Calculated properties

We ran PBE on a neutral N vacancy (next to 1 Al, 1 In and 3 Mg) in MgAlInTiN$_{4}$ (space group P3m1, #156) (32-atom host supercell, chemical potentials taken from the elemental phases) (remark: doubtful: it includes the strain energy of another functional's geometry) and found that its formation energy is 1.79 eV.
When the Nb$_{2}$N$_{3}$ (10$\bar{1}$0) surface (space group P$\bar{3}$m1, #164) (5.2 Å slab) is calculated with LDA, the work function is 3.68 eV.
When Au$_{3}$CuBi$_{2}$In$_{2}$Sn (space group P3m1, #156) is calculated with revTPSS, the density of states within about 0.4 eV of the Fermi level is 0.397 states/eV per atom.
We ran r2SCAN+rVV10 on CuPd5P2As2 (space group Fmm2) and found that its density of states within about 0.4 eV of the Fermi level is 0.587 states/eV per atom.
When the TiIrSi$_{2}$ (010) surface (space group P2$_{1}$/m, #11) (4.0 Å slab) is calculated with PBEsol, the mean distance to the nearest neighbour is 2.484 Å, the distance between the film's outermost nuclei is 2.611 Å and the shortest distance between two atoms is 2.434 Å.
We ran r2SCAN on an In dopant on a Zn site (3-fold site) in ordered ZnSn$_{0.5}$Si$_{0.5}$O$_{3}$ (space group R3, #146) (site fraction 1/8) and found that its lattice constant a is 5.109 Å, its lattice constant c is 13.85 Å, its mean distance from the doped site to its 3 nearest neighbours is 2.102 Å and its change in volume per atom is 2.982 %.
We ran HSE06@PBE on GeHfO$_{4}$ (space group Cmmm, #65) and found that its calculated band gap is 3.26 eV.
When the ordered Ga$_{0.5}$Al$_{0.5}$N (11$\bar{2}$0) surface (space group P3m1, #156) (7.9 Å slab) is calculated with PBEsol, the surface energy is 2.16 J/m².
When ZrIn$_{2}$N$_{3}$ (space group Immm, #71) is calculated with MACE-MPA-0 (machine-learned potential), the formation energy is -0.28 eV per atom.
When a neutral Hf vacancy in cubic barium hafnium sulfide (40-atom host supercell, chemical potentials taken from the elemental phases) is calculated with PBE (remark: doubtful), the formation energy is 7.85 eV.
When Ta substituting for Zr (site 1 of 2) in HfZr3O8 (space group I-42m) (1 in 12) is calculated with RPBE, the calculated widest gap near the Fermi level is 3.861 eV and the calculated gap between filled and empty levels is 0.000 eV.
When an atomically thin sheet of ordered SnS$_{1.5}$Se$_{0.5}$ is calculated with r2SCAN, the ionization energy is 6.47 eV.
We ran PBE on a (100) film of Al2Cu (about 13 Å thick, with Ru for the outermost Cu) and found that its work function is 4.45 eV.
When a neutral Ge vacancy (site 2 of 5) in ordered Si$_{0.5}$Ge$_{0.5}$ (space group Cm, #8) (30-atom supercell, Si-rich conditions) is calculated with PBE (remark: doubtful: it includes the strain energy of another functional's geometry), the formation energy is 1.83 eV.
We ran TPSS on an atomically thin sheet of Sc$_{2}$Ge$_{2}$S$_{5}$ and found that its ionization energy is 5.98 eV.
When platinum dialuminide (space group I4/mmm, #139) (biaxially strained by +1% in the (001) plane) is calculated with LDA, the density of states within about 0.4 eV of the Fermi level is 0.404 states/eV per atom.
When the (110) surface of SnGeO4 (space group I41md) (7.0 Å film) is calculated with MACE-MPA-0 (machine-learned potential), the surface energy is 0.90 J/m².
We ran PET-MAD-S 1.6 (machine-learned potential) on ordered InSe$_{0.75}$S$_{0.25}$ (space group P2$_{1}$, #4) (remark: doubtful: it relaxed to a cell whose proportions differ from the given one's by over 8%) and found that its shear modulus (Hill average) is 19.57 GPa, its Young's modulus (Hill average) is 48.16 GPa, its highest zone-centre vibration of the computed cell is 298.5 cm⁻¹, its energy of mixing from InS and InSe in the Pnnm structure is 4.093 meV/atom, its Poisson's ratio (Hill average) is 0.231 and its longitudinal speed of sound in a polycrystal is 3.149 km/s.
We ran optB88-vdW on an atomically thin sheet of ordered Ta$_{0.5}$Nb$_{0.5}$S$_{2}$ (space group P2/m, #10) (number of layers: 1) (remark: doubtful: it includes the strain energy of another functional's geometry) and found that its formation energy is -1.18 eV per atom.
We ran PBE on a neutral N vacancy (site 2 of 4) in Ta$_{2}$NbN$_{3}$ (space group Pmm2, #25) (24-atom host supercell, chemical potentials taken from the elemental phases) (remark: doubtful: it includes the strain energy of another functional's geometry) and found that its formation energy is 3.49 eV.
When the CdPbSTe (11$\bar{2}$0) surface (space group R3m, #160) (4.2 Å slab) is calculated with LDA, the calculated smallest direct gap is 2.066 eV.
When the In$_{2}$AlAs$_{2}$Sb (010) surface (space group Imm2, #44) (8.7 Å slab) is calculated with PBEsol, the ionization energy is 4.70 eV.
We ran PBE on a Si dopant on a N site in indium nitride (site fraction 1/18) (remark: doubtful: the moment doesn't fit the electron count, so bands are partly filled on this k-mesh) and found that its net spin moment of the cell is 0.704 μB and its largest spin moment on one atom is 0.103 μB.
We ran PBE0@PBE on Sb2STe2 (space group R3m) and found that its calculated smallest direct gap is 1.084 eV.